* hexagonal AlB5N5P [P-6m2, no. 187]: r2SCAN+rVV10 average volume per atom 12.3 Å3/atom
* tetragonal Al2Mo5Ti [P-4m2, no. 115]: AM05 average volume per atom 14.9 Å3/atom